Computed values

OH-terminated amorphous SiO$_{2}$ (4.1 OH nm⁻²), trimethylaluminium adsorbed on a full inhibitor layer of acetic acid (bound by AcOH + OH* → C2H3O2* + H2O; 3.4 per nm²), supercell area of 1.45 nm²
functional: transition-state theory on HSE06-D3(BJ)//r²SCAN+rVV10
remark: not checked against measurements; one patch of a glass that a learned potential made; the slab has a lower form; with estimated vibrations
Arrhenius activation energy of molecular desorption (250 °C): 1.15 eV
log10 of the rate constant of molecular desorption in s⁻¹ (150 °C): 5.1
log10 of the rate constant of molecular desorption in s⁻¹ (250 °C): 7.8
log10 of the rate constant of molecular desorption in s⁻¹ (350 °C): 9.5